Computed values

formula	symmetry	system	method	result
Ba2Sr3InGa5	P-6m2	Pb substituting for Ga (3-fold site), 1 in 20	vdW-DF3-opt2	DOS within ~0.4 eV of EF 0.595 states/eV per atom
CaPdIn4	P21/m	-	HSE	DOS within ~0.4 eV of EF 0.303 states/eV per atom
LaFe4Al8	C2/m	Ga-for-Al substitution (10-fold site), 1-in-16 replacement	r²SCAN	DOS within ~0.4 eV of EF 0.498 states/eV per atom; DOS spin polarization near EF -42.27 %; M_tot per cell 14.07 μB; maximum atom-resolved spin moment 2.022 μB
Pt4S3Se3Te2	P1	As-for-Te substitution (site 1 of 2), 1-in-4 replacement	rVV10	DOS within ~0.4 eV of EF 0.356 states/eV per atom